DFT (r2SCAN) run on SrPt in Pnma finished: mean net atomic charge of Sr from Bader analysis = 1.36 e, mean net atomic charge of Pt from Bader analysis = -1.36 e
r²SCAN+rVV10 run on Ba2RhPt3Bi4 in P-4m2 finished: Ba-site V_zz = -0.57 ×10²¹ V/m², asymmetry parameter η of the Ba EFG tensor = 0.54, modulus of the barium nuclear quadrupole coupling e²Qq/h = 3.27 MHz, position of the highest-frequency peak in the barium NQR spectrum = 1.71 MHz, Rh-site V_zz = 2.28 ×10²¹ V/m², asymmetry parameter η of the Rh EFG tensor = 0.00
r²SCAN+rVV10 shifted to the HSE06 gap run on In6IBr5 in C2/m finished: long-wavelength index of refraction = 2.67, high-frequency dielectric constant = 7.15, refractive index at 589 nm = 3.17, zero-frequency electronic birefringence Δn(0) = 0.181, birefringence at 589 nm = 0.162, optical absorption edge at 1 μm⁻¹ (direct transitions only) = 1.37 eV
DFT (r2SCAN) run on Ti2NbGe6 in C222 finished: reflectance at a wavelength of 450 nm = 56 %, reflectance at a wavelength of 550 nm = 56 %, reflectance at a wavelength of 633 nm = 55 %, reflectance at a wavelength of 650 nm = 55 %